First-principles data

According to optB88-vdW on rev-vdW-DF2 geometries, an ordered monolayer of the phosphonic acid C6H7O3P (R-PO(OH)2 → RPO3* + H2, R = phenyl) on pristine NiAl(110) (4.33 molecules per nm², 2 per cell) (remark: not checked against measurements; noisy by about 0.05 eV) has a work function of the bare surface of 4.88 eV. According to r2SCAN+rVV10 on rev-vdW-DF2 geometries, an ordered monolayer of the amine C8H19N (R-NH2 → RNH2*, R = octyl) on theta-TaN(0001) terminated by Ta (3.84 molecules per nm², 2 per cell) (remark: not checked against measurements) has a work function of the bare surface of 5.24 eV. At the optB88-vdW on rev-vdW-DF2 geometries level, an ordered monolayer of the carboxylic acid C19H38O2 (R-COOH → RCOO* + ½ H2, R = octadecyl) on bare Co(0001) substrate (4.76 molecules per nm², 1 per cell) (remark: not checked against measurements; noisy by about 0.05 eV) shows a work function of the bare surface of 5.25 eV. At the optB88-vdW on rev-vdW-DF2 geometries level, an ordered monolayer of the thiol C11H24OS (R-SH → RS* + ½ H2, R = 11-hydroxyundecyl) on bare Ag(111) substrate (3.97 molecules per nm², 2 per cell) (remark: not checked against measurements; noisy by about 0.05 eV) shows a work function of the bare surface of 4.81 eV.